We ran r²SCAN on an O atom (bonded to 1 In and 2 Ga; 3.57 Å from the defect) at interstitial H (charge -1; as a hydroxyl; nearest metals In at 2.5 Å, In at 2.5 Å, In at 2.5 Å, Ga at 2.9 Å and Ga at 3.1 Å) in amorphous In-Ga-O with In:Ga = 1:2 (remark: not checked against measurements; a learned potential made the glass; metals trap two of the electrons, and in HSE06 such forms are almost never as stable as charge +1; includes a lasting rearrangement of the glass; without the cell's charged background, about 0.2 eV higher per unit of positive charge; with the core hole its sign may differ) and found that its initial-state O 1s core-level binding energy shift relative to the O average in the defect-free film is -0.38 eV and its ΔE_B(O 1s, initial state) with respect to the same site in the defect-free cell is 0.00 eV.

We ran r²SCAN on an O atom (bonded to 1 Ga and 3 Zn; 1.85 Å from the defect) at interstitial H (charge +1; as a hydroxyl; nearest metals Ga at 2.4 Å, Zn at 2.5 Å, Zn at 2.5 Å, Zn at 2.7 Å and Zn at 2.7 Å) in amorphous Ga-Zn-O with Ga:Zn = 1:2 (remark: not checked against measurements; a learned potential made the glass; includes a lasting rearrangement of the glass; without the cell's charged background, about 0.2 eV higher per unit of positive charge; with the core hole its sign may differ) and found that its initial-state O 1s core-level binding energy shift relative to the O average in the defect-free film is 0.57 eV and its ΔE_B(O 1s, initial state) with respect to the same site in the defect-free cell is 0.17 eV.

When an O atom (bonded to 3 Ga and 1 Zn; to 2 Ga and 1 Zn without the defect; 3.81 Å from the defect) at interstitial H (charge -1; as a hydroxyl; nearest metals Zn at 2.2 Å, Zn at 2.3 Å, Ga at 2.4 Å, Ga at 2.5 Å and Zn at 2.6 Å) in amorphous Ga-Zn oxide (Ga:Zn = 1:1) is calculated with r²SCAN (remark: not checked against measurements; a learned potential made the glass; metals trap two of the electrons; includes a lasting rearrangement of the glass; without the cell's charged background, about 0.2 eV higher per unit of positive charge; with the core hole its sign may differ), the initial-state O 1s core-level binding energy shift relative to the O average in the defect-free film is 1.28 eV and the ΔE_B(O 1s, initial state) with respect to the same site in the defect-free cell is 0.76 eV.

We ran r²SCAN on an O atom (bonded to 2 In and 1 Ga; to 3 In and 1 Ga without the defect; 2.47 Å from the defect) at interstitial H (charge +1; as a hydroxyl; nearest metals In at 2.5 Å, In at 2.6 Å, In at 2.8 Å, Ga at 2.9 Å and In at 3.0 Å) in amorphous In-Ga-O with In:Ga = 2:1 (remark: not checked against measurements; a learned potential made the glass; includes a lasting rearrangement of the glass; without the cell's charged background, about 0.2 eV higher per unit of positive charge; with the core hole its sign may differ) and found that its initial-state O 1s core-level binding energy shift relative to the O average in the defect-free film is 0.43 eV and its ΔE_B(O 1s, initial state) with respect to the same site in the defect-free cell is 0.32 eV.

When an O atom (bonded to 2 Ga; 3.86 Å from the defect) at interstitial H (charge +1; as a hydroxyl; nearest metals Ga at 2.5 Å, Ga at 2.6 Å, In at 2.7 Å, Ga at 3.2 Å and Ga at 3.4 Å) in amorphous In-Ga-O with In:Ga = 1:5 is calculated with r²SCAN (remark: not checked against measurements; a learned potential made the glass; includes a lasting rearrangement of the glass; without the cell's charged background, about 0.2 eV higher per unit of positive charge; with the core hole its sign may differ), the initial-state O 1s core-level binding energy shift relative to the O average in the defect-free film is -0.73 eV and the ΔE_B(O 1s, initial state) with respect to the same site in the defect-free cell is -0.25 eV.

We ran r²SCAN on an O atom (bonded to 3 Ga; to 2 Ga without the defect; 3.53 Å from the defect) at an O vacancy with one H 2.5 Å away (charge +1; as H on metal; the missing O was bonded to 3 Ga; the metals nearest to the vacant site are Ga at 1.8 Å, Ga at 2.2 Å, Ga at 2.3 Å, Zn at 2.8 Å and Ga at 3.1 Å) in non-crystalline In–Ga–Zn oxide with [In]:[Ga]:[Zn] = 1:4:1 (remark: not checked against measurements; a learned potential made the glass; without the cell's charged background, about 0.2 eV higher per unit of positive charge; with the core hole its sign may differ) and found that its initial-state O 1s core-level binding energy shift relative to the O average in the defect-free film is -0.28 eV and its ΔE_B(O 1s, initial state) with respect to the same site in the defect-free cell is 0.09 eV.

We ran r²SCAN on an O atom (bonded to 2 In and 1 Zn; 3.47 Å from the defect) at interstitial H (charge +1; as a hydroxyl; nearest metals Zn at 2.3 Å, Ga at 2.6 Å, In at 2.6 Å, In at 2.7 Å and Ga at 2.9 Å) in non-crystalline In–Ga–Zn oxide with [In]:[Ga]:[Zn] = 2:3:1 (remark: not checked against measurements; a learned potential made the glass; without the cell's charged background, about 0.2 eV higher per unit of positive charge; with the core hole its sign may differ) and found that its initial-state O 1s core-level binding energy shift relative to the O average in the defect-free film is -0.04 eV and its ΔE_B(O 1s, initial state) with respect to the same site in the defect-free cell is 0.25 eV.

We ran r²SCAN on an O atom (bonded to 1 Ga and 2 Zn; 2.55 Å from the defect) at an O vacancy holding one H (charge -1; as H on metal; the missing O was bonded to 2 In, 1 Ga and 1 Zn; nearest metals In at 1.8 Å, Zn at 1.9 Å, Ga at 2.3 Å, In at 2.6 Å and Zn at 3.0 Å) in amorphous InGaZnO4 (remark: not checked against measurements; a learned potential made the glass; it may ionize in a larger cell; metals trap two of the electrons, and in HSE06 such forms are almost never as stable as charge +1; without the cell's charged background, about 0.2 eV higher per unit of positive charge; with the core hole its sign may differ) and found that its initial-state O 1s core-level binding energy shift relative to the O average in the defect-free film is -0.37 eV and its ΔE_B(O 1s, initial state) with respect to the same site in the defect-free cell is -0.09 eV.